NbIr3/BAs(110) interface
functional: r²SCAN
interfacial energy per unit area (γ_int): 1.66 J/m²

YH2 on 3C-SiC(001)
functional: r²SCAN
interfacial energy per unit area (γ_int): 2.17 J/m²

Pd3Pb/GaN(000-1) interface
functional: r²SCAN
interfacial energy per unit area (γ_int): 0.53 J/m²

Y on AlP(001)
functional: r²SCAN
interfacial energy per unit area (γ_int): -2.26 J/m²

Re/InP(001) interface
functional: r²SCAN
interfacial energy per unit area (γ_int): 0.86 J/m²

TaPd3/c-BN(001) interface
functional: r²SCAN
interfacial energy per unit area (γ_int): 4.06 J/m²

Hf/ZnTe(110) interface
functional: r²SCAN
interfacial energy per unit area (γ_int): 0.44 J/m²

TiOs/c-BN(001) interface
functional: r²SCAN
interfacial energy per unit area (γ_int): 3.46 J/m²

RhGe on AlGaN2(0001)
functional: r²SCAN
interfacial energy per unit area (γ_int): 1.61 J/m²

Ni2Si/AlAs(110) interface
functional: r²SCAN
interfacial energy per unit area (γ_int): 1.52 J/m²

ScCu2Ga/O-terminated diamond(111) interface
functional: r²SCAN
interfacial energy per unit area (γ_int): -5.21 J/m²

Ta2Ni on Ga2AsSb(001)
functional: r²SCAN
interfacial energy per unit area (γ_int): 0.72 J/m²

Ti/ZnS(001) interface
functional: r²SCAN
interfacial energy per unit area (γ_int): -1.67 J/m²

IrGa/AlN(000-1) interface
functional: r²SCAN
interfacial energy per unit area (γ_int): 1.65 J/m²

NbCrN/InP(001) interface
functional: r²SCAN
interfacial energy per unit area (γ_int): 0.27 J/m²

AuCu/GaN(10-10) interface
functional: r²SCAN
interfacial energy per unit area (γ_int): 1.62 J/m²

Nb2AlC/diamond(001) interface
functional: r²SCAN
interfacial energy per unit area (γ_int): 2.71 J/m²

CrB/4H-SiC(000-1) interface
functional: r²SCAN
interfacial energy per unit area (γ_int): 3.08 J/m²

Ti3Pt5/Si(111) interface
functional: r²SCAN
interfacial energy per unit area (γ_int): 0.18 J/m²

CaSi/Si(001) interface, with segregated Sb
functional: r²SCAN
interfacial energy per unit area (γ_int): 0.47 J/m²

CoSn2 on GaN(0001)
functional: r²SCAN
interfacial energy per unit area (γ_int): 1.22 J/m²

HfNi2Ga/AlGaN2(0001) interface
functional: r²SCAN
interfacial energy per unit area (γ_int): 0.78 J/m²

Rh3Se8 on BP(110)
functional: r²SCAN
interfacial energy per unit area (γ_int): 1.49 J/m²

Sc3Si5/GaN(000-1) interface
functional: r²SCAN
interfacial energy per unit area (γ_int): 0.65 J/m²